Computed values

We ran PBE on AlB2-type MoB2 (P = 4 GPa) and found that its calculated band gap is 0.0 eV. When MoB2 (hexagonal, P6/mmm) at ambient pressure is measured, the band gap is 0 eV (metallic, no gap).